- gas-phase reaction HF + Si(OH)(OSiH3)3 → H2O + SiF(OSiH3)3, second reactant: a molecular model of a lone silanol; surface modeled: silica: CCSD(T)//ωB97X-D3(BJ) (remark: not checked against measurements) 298 K reaction enthalpy -38.6 kJ/mol
- bare TiN(100), Mo atom (in F5Mo; bonded to 5 F, and to N of the surface) of the adsorbed product of the step MoF6 → MoF5* + F*, coverage 0.86 per nm²: PBEsol ΔSCF on r2SCAN+rVV10 geometries (remark: its lab check passed, but had no case like this; the program warned about the relaxation's electronic state; may be in another magnetic state; its calibration, in a metal, may not carry over; the product may have lower forms; less sure for a transition metal in a compound) Fermi-referenced Mo 3d5/2 XPS binding energy calibrated to a single measured peak 228.92 eV
- the aqueous cleavage of the Sc-N bond of Sc(OH)2(H2O)-NHSc(OH)2(H2O) (a cluster model of ScN) by F⁻, 3 further explicit waters, etchant at 1 mol/L, a path on which the metal first binds the new group: PBE0-D3(BJ)/SMD//B3LYP-D4 (remark: this method missed its lab check; includes the metal's uptake of water; the metal may hold too few waters; forms with a further bridge, which can be much lower, were left out) relative Gibbs energy of the pre-reactive complex (25 °C, separated reactants as zero) -21.7 kJ/mol, ΔG‡(TS1) vs. separated reactants (Sc–F formation, 25 °C) -0.3 kJ/mol, intermediate free energy referenced to the free reactants (bond not yet broken, entering group other than water bonded to the metal, 25 °C) -57.3 kJ/mol, G_rel of transition state 2 (H transfer and Sc–N bond rupture, 25 °C, zero at the isolated reactants) -17.9 kJ/mol, Gibbs free energy of the product complex relative to the separated reactants at 25 °C -97.3 kJ/mol
- IrCl3* + SiH3* → IrCl2* + SiH3Cl* on the Si-terminated IrSi(011) surface (b < a < c): optB88-vdW//rev-vdW-DF2 (remark: this method puts whole depositions too far uphill; a bond is so stretched that an adsorbate may be little more than its pieces) ΔE_rxn (species adsorbed separately) 0.59 eV
- the gas-phase dissociative ionization e⁻ + TiF4(NHMe2) → TiF3(NHMe2) + F⁺ + 2 e⁻: r2SCAN-D4//ωB97X-D3(BJ) (remark: not checked against measurements) reaction threshold energy from thermochemistry at 0 K 23.43 eV
- cyclo[CCH2CH2CHCHCH2CH2CH]* → cyclo[CCH2CH2CHCHCHCH2CH]* + H* on Al-terminated θ-CuAl2(001): rev-vdW-DF2 (remark: not checked against measurements) ΔE_rxn (species adsorbed separately) 0.29 eV
- gas-phase ion-pair formation e⁻ + SnMe3Cl → SnMe3⁺ + Cl⁻ + e⁻: B2GP-PLYP-D3(BJ)//ωB97X-D3(BJ) (remark: not checked against measurements) reaction threshold energy from thermochemistry at 0 K 7.02 eV
- the reaction Ir(EtCp)(cod)(g) + 81/2 H2O2(g) → Ir(s) + 15 CO2(g) + 51 H2O(g), cod: 1,5-cyclooctadiene: RPBE//rev-vdW-DF2 (remark: this method missed its lab check, putting depositions too far uphill) ΔE_rxn (electronic) -128.81 eV, Gibbs reaction energy at 200 °C, all gases at 1 bar each -145.81 eV, Gibbs reaction energy at 300 °C, all gases at 1 bar each -149.16 eV, Gibbs reaction energy at 400 °C, all gases at 1 bar each -152.43 eV
- InAs (F-43m) with Zn on 3.7% of the In sites (6.6×10²⁰ cm⁻³), periodic array of neutral dopants, at the undoped r2SCAN+rVV10 lattice, no spin-orbit coupling: TASK on r2SCAN geometries (remark: not checked against measurements) energy of the VBM above the Fermi level for the undoped host at the same hole concentration, assuming rigid bands 0.210 eV, Fermi-level DOS of the undoped crystal in the rigid-band approximation (RBA) at the same hole density p 4.9e+21 per eV per cm³
- gas-phase ion-pair formation e⁻ + NiF(acac) → NiF⁺ + acac⁻ + e⁻, acac: acetylacetonato: B2GP-PLYP-D3(BJ)//ωB97X-D3(BJ) (remark: not checked against measurements) reaction threshold energy from thermochemistry at 0 K 10.82 eV
- clean AlN(0001)-(2×2) surface with Al adatoms, reaction N2H4(g) → N2H3* + H* (dissociative adsorption; N2H3 goes to the Al rest atom and H to the Al adatom) at an adatom and the nearest rest atom (bare Al and bare Al), in-plane supercell area 1.00 nm²: ωB97M-V//r2SCAN+rVV10 (remark: r2SCAN+rVV10 missed its lab check on barriers) energy barrier measured from the adsorbed state 0.94 eV, energy of the transition state above the separated reactants -1.13 eV, activation energy of the reverse reaction 1.55 eV
- electron-induced heterolytic cleavage SbClBr2 → SbClBr⁺ + Br⁻ in the gas phase: PBE0-D3(BJ)//ωB97X-D3(BJ) (remark: not checked against measurements) reaction threshold energy from thermochemistry at 0 K 7.75 eV
- F-43m SiGe containing 7.3×10²⁰ cm⁻³ of Sb_Ge defects (3.12% of Ge sites), chemically ordered alloy, periodic neutral impurities, r2SCAN lattice of the undoped host, spin-orbit coupling neglected: TASK on r2SCAN geometries (remark: not checked against measurements) band velocity at E_F normalised to the undoped value after correction for band folding by the dopant array 1.01, Fermi-surface spectral weight of the unfolded band 92 %, Sb contribution to the band at the Fermi level 5.5 %, host band weight on the substitution site before doping (at the Fermi surface) 1.6 %
- InMe3 adsorbed on hydroxylated α-Al2O3(0001), with 15.3 bridging OH per nm², undissociated, 0.73 molecules/nm²: rev-vdW-DF2//r2SCAN+rVV10 (remark: not checked against measurements) adsorption energy, negative when adsorption is favourable -1.06 eV
- rock-salt MgO with 1 Sr for Mg in 16 formula units, stress-free, space group Im-3m, pseudocubic axes a ≤ b ≤ c: DFT (LDA) (remark: the same calculation in r2SCAN+rVV10 missed its lab check) a-axis soft-mode frequency 263 cm^-1, soft-mode frequency ω_s in the b direction 263 cm^-1, soft-mode frequency ω_s in the c direction 263 cm^-1, soft-mode dielectric strength normalised to the sum over all polar phonons (E ∥ a) 0.15, soft-mode dielectric strength normalised to the sum over all polar phonons (E ∥ b) 0.15, soft-mode fraction of the ionic dielectric tensor component ε_ion,cc 0.15
- gaseous GaH3(OMe2)⁺, doublet, cation of: (dimethyl ether)trihydridogallium: ωB97X-D3(BJ) Hirshfeld charge q(Ga) 0.55 e, q_min (Hirshfeld, one terminal H on central Ga) -0.05 e, highest net Hirshfeld charge among H atoms bonded only to the central Ga 0.03 e, Hirshfeld charge on the dimethyl ether ligand 0.44 e, Hirshfeld spin population ρ_spin(Ga) 0.30, lowest Hirshfeld spin on a single terminal H at the Ga centre -0.01
- Pca21-phase HfO2 with Zr on 75% of cation sites, the Zr dopants taking adjacent cation planes normal to the polar phase's c axis in succession, fully relaxed (zero stress), Zr24Hf8O64 supercell, single ferroelectric domain, Voigt axes 1 ∥ long lattice vector and 3 ∥ P counted from fluorite: DFT-PBEsol (remark: not checked against measurements) e33 -1.49 C/m2, e31 -1.55 C/m2, e32 -1.68 C/m2, e15 -0.25 C/m2, e24 0.76 C/m2
- ScAl7N8 (space group Cm), In on Al's site, an ordered alloy, on the 2a site with 4 N neighbours at a mean 1.91 Å, in the growth that favours it most, with chemical potentials relative to the elements of 0 eV for In and -2.23 eV for Al: r2SCAN with HSE06 band edges (remark: the host itself is unstable; the chemical potentials are unsure; an unsure finite-size correction; not checked against measurements) formation energy in the -4 charge state with the Fermi level at the valence band maximum 23.20 eV
- clean NiAl(110), C atom (bonded to 3 H and C; one of 4 alike) of intact adsorbed SiH3(NiPr2), surface coverage 1.08 nm⁻²: r2SCAN on r2SCAN+rVV10 geometries (remark: partly dissociated, with a bond stretched by over 18%) Bader charge on C in the ground state -0.03 e, initial-state C 1s CLS range over like atoms (max − min) 0.23 eV
- polar Pca2₁ HfO2 with cation-site Ta and anion-site N fractions of 3.12% and 1.56% respectively, fully relaxed Hf31TaO63N supercell, one special quasi-random structure: DFT-r2SCAN (remark: not checked against measurements) Hill bulk modulus, B_H 222 GPa, shear modulus (Voigt–Reuss–Hill average) 118 GPa
- Si, point defect Zn_Si, total magnetic moment 2 μB for q = 0 and 1 μB for q = -1: DD-r2SCAN (remark: the spin is unsure) configuration-coordinate difference ΔQ between the q = 0 and q = -1 equilibrium geometries 1.43 amu^½ Å, maximum displacement of any atom between the q = 0 and q = -1 geometries 0.10 Å
- melt-quenched amorphous InGaZnO4 (quench rate 3 K/ps), O atom (bonded to 1 Ga and 3 Zn; 3.10 Å from the defect) at an O vacancy holding one H (charge -1; as H on metal; the missing O was bonded to 2 Ga and 1 Zn; nearest metals Ga at 1.6 Å, Zn at 1.7 Å, Ga at 2.1 Å, Ga at 3.1 Å and Zn at 3.5 Å): LAK on r2SCAN geometries (remark: such values missed their lab check; a learned potential made the glass; it may ionize in a larger cell; metals trap two of the electrons, and in HSE06 such forms are almost never as stable as charge +1; the sign means little, as η is near 1) nuclear quadrupole coupling constant C_Q of ¹⁷O 1.73 MHz
- the reaction Mo(NH)I3* + H* → Mo(NH)I2* + HI* on Mo/N-terminated β-Mo2N(001): harmonic transition-state theory on rev-vdW-DF2 (remark: this method missed its lab check on barriers; the program warned about an electronic state; close to its periodic image, so may depend on the cell's size; only an estimate, as no saddle converged) log10 of the forward rate constant in s⁻¹ at 200 °C, per site at unit coverages -13.4, log10 of the forward rate constant in s⁻¹ at 300 °C, per site at unit coverages -8.8, log10 of the forward rate constant in s⁻¹ at 400 °C, per site at unit coverages -5.5, log10 of the reverse rate constant in s⁻¹ at 300 °C, per site at unit coverages 6.0
- Ti-doped t-HfO2 (P42/nmc, 3.12% Ti on cation sites), fully relaxed Hf31TiO64 supercell, one special quasi-random structure: r2SCAN+rVV10 volume/cation 32.90 Å³